We ran PET-OMat-S (machine-learned potential) on the (110) surface plane of tetragonal Mn2AgAl3 (P4/mmm) (7.8 Å thick film) and found that its specific surface energy is 1.5 J m⁻².

When the (11-20) surface plane of rhombohedral Ag3Al (R-3m) (7.2 Å thick film) is calculated with PET-OMAD-S (machine-learned potential), the specific surface energy is 1.2 J m⁻².

We ran DFT (r2SCAN) on the (100) surface plane of tetragonal Sr2Ca2Mg (I4/mmm) (6.2 Å thick film) (remark: doubtful: it includes the strain energy of another functional's geometry) and found that its specific surface energy is 0.5 J m⁻².

We ran DFT (PBEsol) on the (11-20) surface plane of trigonal MoZnInF6 (P312) (11.0 Å thick film) and found that its specific surface energy is 0.5 J m⁻².